PBEsol run on WFe2Al (Fm-3m, no. 225) finished: formation energy = -0.23 eV atom⁻¹
HSE06@PBE run on InGaSSe, sheet, two layers, parallel, S over a hollow (remark: doubtful) finished: electron affinity = 3.75 eV